Simulation summary

## trigonal Ag1 Co1 Cu1 (P3m1)
DFT-PBEsol results
DOS within ~0.4 eV of EF: 0.845 states/eV per atom
highest spin magnetic moment among all atomic sites: 1.640 μB

## CuRh2O4 (Fd-3m), +0.5% biaxial strain in the (001) plane
revPBE results
remark: doubtful
DOS within ~0.4 eV of EF: 0.668 states/eV per atom

## trigonal C1 N1 Ta1 W1 (P31m)
DFT-r2SCAN results
DOS within ~0.4 eV of EF: 0.091 states/eV per atom

## VTaC2 (P-6), -1.2% biaxial strain in the (11-20) plane
DFT-PBEsol results
remark: doubtful: the average over energy may be far from the value at the Fermi level itself, and can even change the other way
DOS within ~0.4 eV of EF: 0.552 states/eV per atom

## orthorhombic Hf1 N6 Ta3 Zr2 (Pmm2), (010)-plane biaxial strain: +1%
DFT-PBE results
DOS within ~0.4 eV of EF: 0.365 states/eV per atom
strain energy: 4.371 meV/atom
average in-plane stress (σxx + σyy)/2 (tensile > 0): 5.877 GPa

## tetragonal Ca5 Si3 (I4/mcm)
DFT-PBE results
remark: doubtful
DOS within ~0.4 eV of EF: 0.422 states/eV per atom

## orthorhombic Al2 Co1 Cu1 (Cmmm)
DFT-PBE results
remark: doubtful
DOS within ~0.4 eV of EF: 0.606 states/eV per atom

## trigonal Al1 As4 Ga1 N3 P3 (P3m1)
DFT (LDA) results
DOS within ~0.4 eV of EF: 0.232 states/eV per atom